DFT results

Task: estimate the GGA-PBEsol result for GaBSb₂ (P3m1).
Answer: DOS near E_F (about ±0.4 eV) 0.117 states/eV per atom

Task: estimate the rev-vdW-DF2 result for a Sn_Pt center (next to 6 Se) in Pt₃S₂Se₄ (P3̄m1) (sublattice concentration 1/12).
Answer: DOS near E_F (about ±0.4 eV) 0.201 states/eV per atom

Task: estimate the GGA-PBEsol result for a Mn_Ni center in NiZnAl₄ (I422) (sublattice concentration 1/4).
Answer: DOS near E_F (about ±0.4 eV) 0.433 states/eV per atom, DOS spin polarization near E_F -5.89 %, total spin magnetic moment of the cell 0.751 μ_B and maximum local spin moment 0.736 μ_B

Task: estimate the GGA-PBEsol result for B substituting for C in Ge7C (P-43m) (1 in 4) (remark: doubtful).
Answer: DOS near E_F (about ±0.4 eV) 0.144 states/eV per atom

Q: What does r²SCAN give for double perovskite Ba₂LiOsO₆ (remark: doubtful)?
A: The DOS near E_F (about ±0.4 eV) is 0.326 states/eV per atom and the DOS spin polarization near E_F is 80.60 %.

Q: What does GGA-PBE give for Ta₄NbVC₂N₄ (P3m1)?
A: The DOS near E_F (about ±0.4 eV) is 0.428 states/eV per atom.

Q: What does TPSS give for PdPt₂Au₂Ag (Amm2)?
A: The DOS near E_F (about ±0.4 eV) is 0.555 states/eV per atom.

Task: estimate the GGA-PBEsol result for a neutral Oᵢ center in Li₂Fe₂CS (P4mm) (24-atom supercell).
Answer: DOS near E_F (about ±0.4 eV) 0.496 states/eV per atom

Task: estimate the r²SCAN result for WGeSi (Cm).
Answer: DOS near E_F (about ±0.4 eV) 0.152 states/eV per atom

Q: What does GGA-PBEsol give for a Li_Cu center in S phase (MgCuAl₂) (Li doping level: 25%)?
A: The DOS near E_F (about ±0.4 eV) is 0.281 states/eV per atom.

Q: What does r²SCAN+D3(BJ) give for a neutral Vac_V center in MoVS₄ (P6̄m2) (24-atom supercell)?
A: The DOS near E_F (about ±0.4 eV) is 0.264 states/eV per atom.

Q: What does LDA give for CsKNO₈I (I4̄m2) (remark: doubtful: the average over energy may be far from the value at the Fermi level itself, and can even change the other way)?
A: The DOS near E_F (about ±0.4 eV) is 0.626 states/eV per atom.

Task: estimate the PW91 result for a Hf_Nb center (next to 3 C and 3 N) in Nb₃CN₂ (P6̄m2) (sublattice concentration 1/12).
Answer: DOS near E_F (about ±0.4 eV) 0.425 states/eV per atom

Q: What does GGA-PBEsol give for MgCuSn (F-43m)?
A: The DOS near E_F (about ±0.4 eV) is 0.343 states/eV per atom.

Task: estimate the GGA-PBE result for a Zr_Nb center in ScTaNb₂Re₂ (Imm2) (Zr doping level: 8.33%).
Answer: DOS near E_F (about ±0.4 eV) 0.558 states/eV per atom

Q: What does LDA give for SnPt₃S₂Se₆ (P3m1)?
A: The DOS near E_F (about ±0.4 eV) is 0.167 states/eV per atom.

Task: estimate the LDA result for a neutral Ru vacancy in Ru2B3 (P63/mmc) (40-atom cell).
Answer: DOS near E_F (about ±0.4 eV) 0.203 states/eV per atom

Task: estimate the LDA result for a neutral V_W center in WMo₂C₃ (P6̄m2) (24-atom supercell).
Answer: DOS near E_F (about ±0.4 eV) 0.305 states/eV per atom

Task: estimate the GGA-PBEsol result for a neutral V_Al center in In₂AlNAs₂ (Imm2) (30-atom supercell).
Answer: DOS near E_F (about ±0.4 eV) 0.326 states/eV per atom

Q: What does GGA-PBE give for a Bi_Ge center (6-fold site) in HfGe₂ (Cmcm) (Bi doping level: 5%)?
A: The DOS near E_F (about ±0.4 eV) is 0.333 states/eV per atom.

Q: What does GGA-PBEsol give for NbNiSi (F4̄3m) (remark: doubtful)?
A: The DOS near E_F (about ±0.4 eV) is 0.829 states/eV per atom.

Task: estimate the r²SCAN result for Rh3Pb2Se2 (R-3m).
Answer: DOS near E_F (about ±0.4 eV) 0.465 states/eV per atom

Q: What does GGA-PBE give for a neutral Al vacancy in Nb6AlSb (Pm-3) (32-atom cell)?
A: The DOS near E_F (about ±0.4 eV) is 1.140 states/eV per atom.

Q: What does r²SCAN give for a neutral Mo_Nb center (site 2 of 2) in NbMoN₂ (P3m1) (32-atom supercell)?
A: The DOS near E_F (about ±0.4 eV) is 0.304 states/eV per atom.